Simulation summary

compound & symmetry & case & theory & remark & result \\
\hline
orthorhombic Al1 As2 Ni5 & Immm & - & r2SCAN & metallic, and in good metals electrons carry most of the heat & bulk-to-shear modulus ratio 2.47; compressional wave velocity 5.82 km/s; vt 2.99 km/s; average elastic wave velocity vm 3.34 km/s; Debye temperature (ΘD) 428 K; κL,min 1.2 W m⁻¹ K⁻¹ \\
triclinic F6 Pu1 V1 & P-1 & - & r2SCAN+U & - & net spin moment 0.88 Bohr magnetons per atom \\
Ca4Te3Br2 & C2/m & - & HSE06 & - & calculated minimum vertical gap between the valence and conduction bands 3.33 eV; bandgap calculated with spin–orbit coupling (SOC) 2.73 eV; calculated direct gap Eg,dir with spin-orbit coupling included 3.15 eV \\
BaSrRh2Sn2 & P4mm & - & r2SCAN & - & Fermi-level DOS including spin-orbit effects 0.93 per eV per atom \\
trigonal O6 Ta2 Zn1 & P321 & - & r2SCAN & - & dE_g/dP 0.9 meV/GPa; calculated band-gap deformation potential dE_g/d ln V -0.19 eV; calculated aV (lowest direct gap) -0.09 eV; B 219 GPa \\
Heusler LuNi2Sn & Fm-3m & - & r2SCAN & - & ħω_p 4.12 eV; r.m.s. Fermi speed 4.20 ×10⁵ m/s; ρλ 12.8 ×10⁻¹⁶ Ω m² \\
Ba8Ni2Au & C2/m & - & r2SCAN & - & G 6.0 GPa; elastic modulus (E) 15.8 GPa; Poisson's ratio (μ) 0.31; D_calc 4.39 g/cc; B 13.1 GPa; AU 1.4 \\
C6H6BNO4 & P21/c & - & r2SCAN+rVV10 & - & me* 7.90 m_e \\
tetragonal Ca1 Hf1 Ir2 & P4/mmm & iridium-193 Mössbauer spectra & r2SCAN & - & Ir IS vs. Ir metal 1.14 mm/s \\
Ba2AgMoO6 & C2/m & - & r2SCAN & - & dE_g/dP -6.8 meV/GPa; calculated band-gap deformation potential dE_g/d ln V 0.82 eV; calculated aV (lowest direct gap) 0.89 eV; fractional change in magnetic moment per fractional change in volume -0.09; B 119 GPa \\
orthorhombic Cs1 K2 O2 Pd1 & Pnnm & - & r2SCAN+rVV10 & - & magnitude of CQ(K) 5.70 MHz; max. NQR freq. (K) 2.86 MHz; O-site Vzz -8.25 ×10²¹ V/m²; (Vxx − Vyy)/Vzz at the O site 0.39; magnitude of CQ(O) 5.10 MHz; max. NQR freq. (O) 1.49 MHz \\
orthorhombic Ba1 Se3 Te1 & Pnma & - & r2SCAN+rVV10 & - & electron effective mass me* along the b direction 0.56 m_e; electron effective mass along a 0.76 m_e; electron effective mass along [001] 2.1 m_e \\
Ag4NiF7 & P-1 & - & HSE06 & - & calculated VBM–CBM gap 0.00 eV \\
Ni2Al & C2/m & - & r2SCAN & - & shortest Ni–Al bond length 2.42 Å; minimum Ni–Ni interatomic distance 2.45 Å \\
C18H13BrO2S & P21 & - & r2SCAN+rVV10 shifted to the HSE06 gap & - & n(589 nm) at 3° from the a axis 1.72; refractive index at 589 nm for light polarized along b 2.01; RI at 589 nm (close to the ab-plane normal) 3.02 \\
orthorhombic Al1 O1 S1 Tl1 & Pca21 & - & r2SCAN+rVV10 & - & calculated direct gap Eg,dir with spin-orbit coupling included 1.59 eV \\